Crystal  Case  Theory  Remark  Highest energy on the proposed pathway, relative to the vapour-phase reactant [eV]
elementary step Si2Cl6* → SiCl2SiCl3* + Cl* on NbSi2(10-12) (Si termination) with CH3 pre-adsorbed at 6.5 per nm²  A = 1.53 nm²  optB88-vdW//rev-vdW-DF2  the same calculation in rev-vdW-DF2 missed its lab check on clean surfaces' barriers; the surface itself rearranges; the layer rearranges into a higher form than its reference, and a lower one may exist; may include a further rebuilding of the surface; any barrier to entering the layer is left out; no saddle, and the path may rise further  0.91
surface reaction HCl(ads) → Cl(ads) + H(ads) on Al-terminated NiAl(100)  -  optB88-vdW//rev-vdW-DF2  the same calculation in rev-vdW-DF2 missed its lab check; probably too high; no saddle, as the path falls straight to the products; a reactant or product has no intact minimum  -0.53